Computed values

With r2SCAN+U+rVV10, we obtain for CsCu2CoBr8 [P-1] a formation enthalpy of -0.62 eV per atom. With r2SCAN+rVV10, we obtain for K3La2NpS6 [C2/m] a formation enthalpy of -2.12 eV per atom. With DFT-r2SCAN, we obtain for Ba3Pd [Pnma] a formation enthalpy of -0.31 eV per atom. With DFT-r2SCAN, we obtain for Cs2AmNb2O7 [Cmcm] a formation enthalpy of -2.79 eV per atom. With DFT-r2SCAN, we obtain for Pu2RhCu3 [R-3m] a formation enthalpy of -0.28 eV per atom. With DFT-r2SCAN, we obtain for La2ScMg [Imm2] a formation enthalpy of 0.00 eV per atom. Calculations on Li2Mn3TeO8 [C2/c] with r2SCAN+U yield a formation enthalpy of -1.90 eV per atom. Calculations on MnNiZnGa [F-43m] with DFT-r2SCAN yield a formation enthalpy of -0.23 eV per atom. With r2SCAN+U, we obtain for Ca4Zn3FeSi8O24 [P1] a formation enthalpy of -2.95 eV per atom. With DFT-r2SCAN, we obtain for La5Sc4Au4 [I4/m] a formation enthalpy of -0.54 eV per atom. Calculations on Li3Zn(CO3)(PO4) [P21] with DFT-r2SCAN yield a formation enthalpy of -2.16 eV per atom. With r2SCAN+rVV10, we obtain for Y4SnS2 [Cmcm] a formation enthalpy of -1.64 eV per atom. Calculations on Li3UN3 [Pm-3m] with DFT-r2SCAN yield a formation enthalpy of -1.16 eV per atom. Calculations on CaYCo2Si4 [Amm2] with DFT-r2SCAN yield a formation enthalpy of -0.61 eV per atom. Calculations on Zr3Cu4Zn2 [P-3m1] with DFT-r2SCAN yield a formation enthalpy of -0.17 eV per atom. Calculations on C16H16N4O6S2 [P-1] with r2SCAN+rVV10 yield a formation enthalpy of -0.31 eV per atom.